DFT results

| Compound | Space group | Case | Functional | log10 of the free hole concentration in cm⁻³ at 700 K | EF − E_VBM (T = 700 K) [eV] |
|---|---|---|---|---|---|
| BaO | P63/mmc | put: acceptor, on: cation, density: 19, kelvin: 700, level: hse06-edges | py-sc-fermi, on r2SCAN's energies with HSE06's band edges | 15.8 | 0.68 |